First-principles data

HfZn<sub>2</sub>In in P4/mmm, #123 by DFT (r2SCAN) → magnetic moment 0.00 Bohr magnetons per atom
Y<sub>3</sub>SiSe<sub>2</sub> in Immm, #71 by DFT (r2SCAN) → resistivity ρ at 300 K 19.4 uOhm cm
Ni<sub>2</sub>(AsO<sub>4</sub>)Cl in I4<sub>1</sub>/amd, #141 by DFT (r2SCAN) → computed energy band gap 2.16 eV
Ag<sub>2</sub>SeS in R-3m, #166 by r2SCAN+rVV10 → magnetic moment 0.00 Bohr magnetons per atom
ScAl7N8 in Pm by DFT (r2SCAN) → high-frequency dielectric constant 4.58, lowest optical phonon frequency at Γ 133 cm^-1, frequency of the highest optical mode at the Γ point (LO–TO splitting included) 884 cm^-1
wollastonite-type calcium metagermanate by DFT (r2SCAN) → ΔH<sub>f</sub> -2.52 eV/atom; vs measured: formation enthalpy -1285.3 kJ/mol, or -2.6642 eV/atom (triclinic, 298 K)
La6Ir2O in P21/c by DFT (r2SCAN) → ξ<sub>clean</sub> (r²SCAN) 177 nm, clean-limit London penetration depth (r2SCAN) 158 nm, λ⟨ω²⟩ 58 meV², ω<sub>log</sub> (r2SCAN) 7.6 meV
RuWO4 in Pnc2 by r2SCAN+U → magnetic moment 0.00 Bohr magnetons per atom
Be3Al2Th3O12 in Ia-3d by DFT (r2SCAN) → incompressibility 195 GPa
Ge<sub>5</sub>Si in Pbam, #55 by r2SCANh → ΔH<sub>f</sub> 0.04 eV/atom
N2O3 in P212121 by HSE06+D3 → magnetic moment 0.00 Bohr magnetons per atom
ZnGe8S in Imm2, temperature: 300 by Boltzmann equation in the hybrid HSE06 → κ<sub>l</sub>,avg (HSE06, T = 300 K) 17.2 W/(m·K), average fractional linewidth Γ/ω at T = 300 K from the HSE06 phonon BTE 0.89 %, relative coherence contribution to the lattice thermal conductivity at 300 K (BTE, HSE06) 2.94 %
Ba3Cu2O6 in Cmmm by HSE06+D3 → ΔH<sub>f</sub> -1.75 eV/atom
MgHf6N8 in Fm-3m by DFT (r2SCAN) → calculated density 11.33 g/cc, E<sub>compound</sub> − E<sub>competing</sub> phases 73 meV atom⁻¹, N(E<sub>F</sub>) 0.12 per eV per atom
erbium monosilicide in Pnma, #62 by DFT (r2SCAN) → smallest zone-centre mode Grüneisen parameter γ<sub>i</sub> (ω > 50 cm⁻¹) 0.86, −∂ln ω/∂ln V of the highest-frequency phonon at Γ 1.81, pressure coefficient of the highest zone-center phonon frequency 6.56 cm⁻¹ per GPa, highest Γ-point phonon frequency without LO–TO splitting 359 cm^-1, pressure derivative of the highest Raman-active phonon frequency 6.56 cm⁻¹ per GPa, hydrostatic bulk modulus 99 GPa
ZrNbC2 in R-3m, spin-orbit: if heavy by DFT (r2SCAN) → electrical resistivity of a square nanowire 8 nm wide at 300 K (r2SCAN, with any SOC correction) 35.0 uOhm cm
TiPdPb in I-4c2, #120 by DFT (r2SCAN) → magnetic moment 0.00 Bohr magnetons per atom
KNbSe2 in P63/mmc by G0W0 from r2SCAN → electron Fermi-surface complexity factor from one-shot GW 7.9, electron effective mass m* from single-shot GW along the axis of smallest mass 0.55 mₑ, m<sub>e</sub>* (G0W0, heaviest direction) 1.17 mₑ, assured N<sub>v</sub>*K* for electrons from one-shot GW 7.7, assured conduction-band density of states effective mass in the G0W0 approximation 3.34 mₑ
TaMo in P4/nmm, (212) surface by DFT (r2SCAN) → E<sub>surf</sub> 3.20 J m-2
strontium amide in P2<sub>1</sub>/c, #14 by DD-RSH-CAM with spin-orbit coupling → offset of the lowest direct gap above the band gap calculated with DD-RSH-CAM 0.15 eV
Hg<sub>3</sub>O(NO<sub>3</sub>)N in P3m1, #156 by r2SCAN+D4 → cell volume per atom 15.2 Å^3/atom
Zn<sub>3</sub>GaAl<sub>4</sub> in P3m1, #156 by DFT (r2SCAN) → shear elastic modulus 25 GPa, elastic modulus (E) 68 GPa
Y4Al2O in I4/mmm by phonons alone in r2SCAN, at 300 K → electron λ<sub>mfp</sub> (300 K, r2SCAN, any SOC correction applied) 6.5 nm, electron-phonon resistivity ρ<sub>e</sub>-ph at T = 300 K 112.04 uOhm cm
CoRu2B in Pnma by DFT (r2SCAN) → magnetic moment 0.00 Bohr magnetons per atom
MnPtO4 in Pnc2 by r2SCAN+U → largest local moment 2.60 μ_B, J<sub>s</sub> 0.00 T, E(lowest non-FM order) − E(FM) -8.7 meV per magnetic atom
hexagonal tantalum disilicide (20-21) surface by DFT (r2SCAN) → work function φ 4.43 eV; vs measured: TaSi2 (P6222): work function 4.71 eV (298 K)
ScVC<sub>2</sub> in P-6m2, #187 by DFT (r2SCAN) → calculated density 4.67 g/cc, E<sub>compound</sub> − E<sub>competing</sub> phases 18 meV atom⁻¹, atomization energy per atom 6.61 eV/atom, N(E<sub>F</sub>) 0.37 per eV per atom
ScTc<sub>2</sub>SiC (100) surface in Cmcm, #63 by DFT (r2SCAN) → E<sub>surf</sub> 2.18 J m-2
CdI2-type silicon(IV) sulfide, carriers: electrons by PBEsol, with HSE06's band energies → μ<sub>e</sub> (best axis, full e–ph matrix elements) 170 cm²/(V s), in-plane electron mobility (ab plane) 170 cm²/(V s), electron mobility along the c axis of a tetragonal, trigonal or hexagonal crystal 19 cm²/(V s), μ(m*<sub>DOS</sub>/m<sub>0</sub>)^(3/2) for electrons 450 cm²/(V s), τ<sub>m</sub> (electrons) 26 fs, absolute value of the Seebeck coefficient S at n = 10¹⁸ cm⁻³ (n-type, same model) 530 uV/K
bismuth tungsten oxide in P2/c, #13 by hybrid DFT (HSE06) → computed energy band gap 3.88 eV
aluminium orthoborate in P-62c, #190 by hybrid DFT (HSE06) → computed energy band gap 7.89 eV
Sn<sub>18</sub>Ge<sub>5</sub> in I-43m, #217 by DFT (r2SCAN) → magnetic moment 0.00 Bohr magnetons per atom